Calculated properties

Task: estimate the HISS result for Y incorporated on the Mo sublattice (Y(Mo)) in scheelite-type SrMoO4 [I41/a, #88] (12.5% Y) (remark: doubtful).
Answer: theoretical widest gap near the Fermi level 2.541 eV

Q: What does r2SCAN+rVV10 give for the rubidium potassium sodium arsenide RbK3Na2As2 [P3m1, #156]?
A: The formation energy is -0.50 eV per atom.

Task: estimate the r2SCAN meta-GGA result for a neutral Sr-site vacancy (V(Sr)) in strontium ruthenium zinc phosphide SrRuZnP [P4/nmm, #129] (32-atom cell).
Answer: mean outward shift of the defect site's first shell of neighbours 0.017 Å and largest shift of a host atom 0.062 Å

Q: What does MACE-MPA-0 (machine-learned potential) give for O incorporated on the N sublattice (O(N)) (next to 2 Mg, 3 Nb and 1 Sc) in magnesium scandium niobium nitride MgScNb2N4 [P2/m, #10] (1 in 16) (remark: doubtful: the cells may differ in a second way, such as a distortion that only some of them made, so their differences needn't come from the stated change)?
A: The substitution energy is -2.54 eV.

Q: What does SG4 give for BaSrZrTaO6 [F-43m, #216]?
A: The volume is 13.8 Å³ per atom.

Q: What does PBE0-1/3 give for Ba2ZnO3 [C2/c]?
A: The theoretical widest gap near the Fermi level is 5.984 eV and the theoretical gap between filled and empty levels is 5.984 eV.

Q: What does rev-vdW-DF2 give for the (001) surface of Al12Si [Im-3] (11.4 Å film)?
A: The work function is 4.19 eV.

Q: What does DFT (PBEsol) give for the (010) surface of TaFeGe [Pnma] (7.6 Å film)?
A: The density of states within about 0.2 eV of the Fermi level is 0.792 states/eV per atom, the spin polarisation near the Fermi level is -4.10 % and the largest spin moment on one atom is 2.060 μB.